Within DFT (r2SCAN), NiAs-type magnesium selenide ((0001) biaxial strain, ε_∥ = +1.5%, ε_⊥ = 0) is found to have an average nearest-neighbour interatomic distance of 2.762 Å, a shortest Mg–X distance (X in the first shell) of 2.762 Å and a largest Mg–ligand distance in the first coordination shell of 2.762 Å. Nb2GaC in R-3m was studied in DFT (r2SCAN), where its intrinsic resistivity at 300 K equals 33.4 μΩ·cm.